DFT results

O replacing a dangling-bond N atom whose three back-bonds go to Ga, near the Si$_{3}$N$_{4}$/Al$_{0.25}$Ga$_{0.75}$N interface on the polar faces of Al$_{0.25}$Ga$_{0.75}$N, distance from interface 2 1.0 Å, within Al$_{0.25}$Ga$_{0.75}$N, (000$\bar{1}$) N-face in contact with Si$_{3}$N$_{4}$; DFT-r2SCAN (remark: one site in one model; shallow levels aren't counted); equilibrium defect charge state across the full band gap of Al$_{0.25}$Ga$_{0.75}$N 0.00 e